{"formula": "fluorinated ZnO(101̄0) in the wurtzite structure, 11.9×10¹⁴ F/cm²", "case": "ligand transfer F* + BCl3 → Cl* + BFCl2, which hands Cl to a top Zn atom (originally bonded to 4 F and 1 O; already with 1 Cl in place of as many F), 1.34 nm² surface cell", "xc": "r2SCAN+rVV10", "remark": "the saddle covers only part of the step; the surface is metastable, as it has a lower form", "Bader charge of the reacting Zn atom at the transition state [e]": 1.38, "Bader charge of the reacting F atom at the transition state [e]": -0.76, "Bader charge of the reacting B atom at the transition state [e]": 2.13, "Bader charge of the reacting Cl atom at the transition state [e]": -0.71}